BiSb2As (R3m) | r2SCAN+rVV10 | ⟨q_Bader⟩(Bi) 0.11 e | ⟨q_Bader⟩(Sb) 0.11 e | ⟨q_Bader⟩(As) -0.33 e